{"compound": "HF2⁻-mediated Si–N bond breaking in the SiF3-NHSiH3 cluster model of silicon nitride in water", "system": "explicit solvation by 3 further H2O, 1 mol dm⁻³ etchant, by an associative mechanism", "method": "PBE0-D3(BJ)/SMD//B3LYP-D4", "remark": "this method missed its lab check; the change with temperature is unreliable; ωB97M-V's Si-N barriers are far below those from measured etch rates", "decadic logarithm of the Eyring–Polanyi rate per bond in s⁻¹ at 80 °C with etchant at 1 mol dm⁻³": 7.6}
{"compound": "amorphous In-Zn-O with In:Zn = 1:1", "system": "O vacancy (charge +1; the missing O was bonded to 1 In and 3 Zn; nearest metals In at 1.7 Å, Zn at 2.2 Å, Zn at 2.4 Å, Zn at 2.9 Å and Zn at 3.3 Å)", "method": "DFT (r2SCAN)", "remark": "not checked against measurements; a learned potential made the glass; it may ionize in a larger cell; this form is never the stable one in HSE06", "rms width of the whole ESR spectrum from In, Ga and H hyperfine coupling [mT]": 363.1, "RMS field spread σ_B of the whole In, Ga and H EPR hyperfine pattern about its center of gravity (largest single-nucleus contribution excluded) [mT]": 10.6, "spin participation number divided by the number of atoms in the cell (N ≈ 160)": 0.056}
{"compound": "amorphous InGaZnO4 of low density (4.75 g/cm³)", "system": "O atom (bonded to 2 In and 1 Ga at 1.84 to 2.21 Å), defect-free, quenched sample 6", "method": "r2SCAN with semicore states", "remark": "such values missed their lab check; a learned potential made the glass", "¹⁷O C_Q [MHz]": 6.23}
{"compound": "wurtzite GaN", "space_group": "P63mc", "system": "P on N's site next to P on N's site, charge +2, atom: P with 4 Ga at 2.26 to 2.53 Å and 1 P at 2.33 Å, part of the defect", "method": "PBEsol ΔSCF on r2SCAN geometries", "remark": "such values missed their lab check, which had only other elements", "P 2p core-level binding energy shift relative to substitutional P on the Ga site in charge state +2 [eV]": -3.74}
{"compound": "3C-SiC", "space_group": "F-43m", "system": "interstitial Ag", "method": "DFT (r2SCAN)", "silver Bader net charge at a total defect charge of +1 [e]": 0.00}
{"compound": "SiO2(101) (α-cristobalite, OSiMe3: 2.4 nm⁻², OH: 2.4 nm⁻²)", "system": "O atom (in a molecule with no bond to the surface; bonded to H and C; accepting an H bond from O, donating an H bond to O) of intact adsorbed EtOH, at a coverage of 0.61/nm²", "method": "PBEsol ΔSCF on r2SCAN+rVV10 geometries", "remark": "its lab check passed, but had no case like this; one of several forms of this termination", "E_B(O 1s) (adsorbate-free surface E_vac = 0, calibrated to one experimental line) [eV]": 537.57, "O 1s chemical shift referenced to the substrate's own O 1s line [eV]": 0.34}
{"compound": "germanium", "system": "P_Ge-F_i, at the measured lattice, charge 0, atom: Ge with 1 F at 2.06 Å, 3 Ge at 2.46 Å and 1 P at 2.62 Å, 2.1 Å from the defect", "method": "HSE06 ΔSCF on r2SCAN geometries", "remark": "such values missed their lab check; one k-point can split like atoms by about 0.3 eV", "Ge 2p binding energy shift with respect to the pristine bulk [eV]": 0.28}
{"compound": "dissociation of In(SiCl3)Cl2 into In(SiCl3)Cl and Cl in the gas phase", "method": "PBE0-D3(BJ)//ωB97X-D3(BJ)", "remark": "not checked against measurements", "BDE(0 K) [eV]": 3.73}
{"compound": "hydroxyl-terminated monoclinic HfO2(-111) with 2.3 terminal and 2.3 bridged OH per nm²", "system": "band of the antisymmetric C-H stretch of CH2 bonded to C and Zn (one mode per cell) at the reacting site after the step O-H* + ZnEt2 → O-ZnEt* + C2H6, lateral cell size 1.3 nm²", "method": "r2SCAN+rVV10", "remark": "such values missed their lab check in r2SCAN+rVV10; the product may have lower forms", "harmonic frequency [cm⁻¹]": 3067, "anharmonic wavenumber estimated from a Morse potential [cm⁻¹]": 2934, "harmonic vibrational frequency upon H-to-D isotopic substitution [cm⁻¹]": 2269}
{"compound": "aqueous conversion of [NbOF2(OH)3]²⁻ (octahedral, singlet) to [NbO2F2(OH)]²⁻ (trigonal bipyramidal, singlet)", "system": "equation balanced using liquid H2O", "method": "r2SCAN-D4/SMD//B3LYP-D4 with no outer waters", "remark": "not checked against measurements", "standard Gibbs energy change at 25 °C [kJ mol⁻¹]": 10.6}
{"compound": "gaseous ZnCl(hfac)", "system": "name: chloro(hexafluoroacetylacetonato)zinc", "method": "ωB97M-V//ωB97X-D3(BJ)", "E(cation, optimized) − E(cation, neutral geometry) [eV]": -0.46, "energy change on structural relaxation of the anion after vertical electron attachment [eV]": -0.46}
{"compound": "cubic Y2O3", "space_group": "Ia-3", "system": "Ca on Y's site, on the 8a site with 6 O neighbours at a mean 2.28 Å", "method": "DFT (r2SCAN)", "number of unpaired electrons per defect of charge 0": 1, "number of unpaired electrons per defect of charge -1": 0.0}
{"compound": "dissociation step *CH3CO → *CH3 + *CO on the (111) facet of Ni", "method": "harmonic transition-state theory on RPBE//rev-vdW-DF2", "200 °C forward rate constant, log10(k/s⁻¹)": 3.4, "300 °C forward rate constant, log10(k/s⁻¹)": 5.2, "400 °C forward rate constant, log10(k/s⁻¹)": 6.4, "log10 of the site-normalized backward rate constant in s⁻¹ at unit coverages, 300 °C": -1.2}
{"compound": "amorphous Al2O3 film surface with an areal OH density of 7.2/nm²", "system": "reaction O-H* + Hf(NO3)4 → O-Hf(NO3)3* + HNO3, lateral cell area: 1.11 nm²", "method": "rev-vdW-DF2//r2SCAN+rVV10", "remark": "r2SCAN+rVV10 missed its lab check on barriers; one patch of a glass that a learned potential made; other bonds change too; the slab has a lower form", "transition-state energy relative to the separated reactants [eV]": -1.01}
{"compound": "Ni2Ga3", "space_group": "No. 164", "system": "(10-11)-oriented single crystal, current direction [-12-10], completely diffuse boundary scattering at the surfaces", "method": "r2SCAN + a Boltzmann size-effect model", "remark": "not checked against measurements; its bulk resistivity comes from a calculation that missed its lab check", "square-wire resistivity at 295 K and 5 nm linewidth [micro-ohm cm]": 28.3, "square-wire resistivity at 295 K and 10 nm linewidth [micro-ohm cm]": 17.2, "square-wire resistivity at 295 K and 20 nm linewidth [micro-ohm cm]": 11.4}
{"compound": "H2PO4⁻ attack on a Ga(OH)2(H2O)-OGa(OH)2(H2O) cluster representing Ga2O3 with Ga–O bond rupture in aqueous medium", "system": "microsolvated by 3 additional H2O, etchant at 1 M, associative route (new group binds the metal first), not the lowest identified", "method": "LC-ωPBE-D3(BJ)/SMD//B3LYP-D4", "remark": "this method missed its lab check; the metal has fewer neighbors than in many solids, so may react far more easily than its film; the metal may hold too few waters; ωB97M-V's barriers on metals are below measured ones; forms with a further bridge, which can be much lower, were left out", "maximum Gibbs energy rise from the reactants or any minimum to a later transition state at 25 °C [kJ mol⁻¹]": 28.3}